Calculated properties

formula; space group; system; theory; remark; result; experimental value
D1a MoNi₄(110) surface; -; 8.1 Å thick film; LDA; -; γ_surf 3.38 J/m2; -
AgIn2; -; (101) film, about 9 Å thick, with Mg for the outermost In; PBE; -; "average nearest-neighbor distance 2.836 angstrom; thickness d from the bottommost to the topmost atom 6.625 angstrom; substituent–host nearest-neighbor distance in the film 2.742 angstrom"; -
Fe₃Ni₂; No. 166; -; PBE; -; net magnetization 1.87 μB/atom; Fe0.6Ni0.4 (alloy, Fm-3m): saturation moment per atom = 1.82 μB
YAgTe₂(100) surface; No. 113; 3.5 Å thick film; HSE06@PBE; -; E_vac − E_CBM 3.64 eV; -
Li₂TaNbO₆; No. 146; -; PET-MAD-S 1.6 (machine-learned potential); -; average volume per atom 10.5 Å³/atom; -
ordered In₀.₅Ga₀.₅Se; No. 6; two-dimensional crystal, 1L; HSE06@PBE; -; VBM depth below vacuum 6.40 eV; -
CaMg₂I₆; No. 12; two-dimensional crystal, 2 layers thick; PBE+D3(BJ); -; "average nearest-neighbor distance 2.944 angstrom; thickness d from the bottommost to the topmost atom 10.45 angstrom; mean spacing of neighbouring layers 6.893 angstrom"; -
CuO; P42/mmc; (101) surface, 5.1 Å film; revPBE+D3(BJ); doubtful: it includes the strain energy of another functional's geometry; γ_surf 1.09 J/m2; -
LaBiGa₂O₆; No. 146; point defect Bi_{Ga} (q = 0) (site 1 of 2), 30-atom simulation cell; HSE06@PBE; -; "computed widest band gap in the vicinity of the Fermi level 3.263 eV; computed HOMO-LUMO gap 3.263 eV"; -
GaAlO₃(112̄0) surface; No. 161; 4.9 Å thick film; PBE+D3(BJ); -; VBM depth below vacuum 6.79 eV; -
red copper oxide(111) surface; No. 224; 9.8 Å thick film; HSE06; -; E_vac − E_CBM 3.75 eV; Cu2O (cuprite, Pn-3m): electron affinity = 3.3 eV (approximate)
BiSbTe₃; No. 71; point defect As_{Te} (next to 4 Bi and 2 Sb), 16.7% As-doped; PBEsol+D3(BJ); -; density of states within about 0.4 eV of the Fermi energy 0.555 states/eV per atom; -
B2 IrAl; No. 221; -; WC; doubtful; density of states within about 0.4 eV of the Fermi energy 0.257 states/eV per atom; -
VPtSi(110) surface; No. 216; 4.1 Å thick film; PET-OMat-S (machine-learned potential); -; γ_surf 1.70 J/m2; -
Cs₂MnS₂; No. 72; -; MACE-MPA-0 (machine-learned potential); -; formation energy -0.99 eV atom⁻¹; -
AlBP₂(100) surface; No. 12; 17.6 Å thick film; PBEsol; -; "average nearest-neighbor distance 2.005 angstrom; slab thickness between the outermost nuclei 15.84 angstrom; shortest nearest-neighbor distance 1.905 angstrom"; -